Calculated properties

At the Stillinger-Weber (force field) level, ordered Zn<sub>0.25</sub>Cd<sub>0.75</sub>S<sub>0.5</sub>Se<sub>0.5</sub> (Fmm2) shows a mixing enthalpy with respect to P-4m2 Cd<sub>2</sub>SSe and P-4m2 Zn<sub>2</sub>SSe of 9.567 meV atom⁻¹.